First-principles data

Compound  Space group  Theory  net magnetization [μB per atom]
KPaO3  Pm-3m  r2SCAN  0.00
PtBr₂F  Immm, No. 71  optB86b-vdW  0.00